| Formula | Space group | System | Method | net spin magnetic moment per cell [μ_B] | Maximum site-projected spin moment [μ_B] |
|---|---|---|---|---|---|
| Rb$_{2}$PbCl$_{6}$ | Fm$\bar{3}$m | bismuth-for-lead substitution, site fraction 1/4 | mBJ | 1 | 0.139 |
| ordered LiBr$_{0.5}$I$_{0.5}$ | P3m1 | neutral bromine-site vacancy, supercell size: 36 atoms | PBE+D3 | 1 | 0.313 |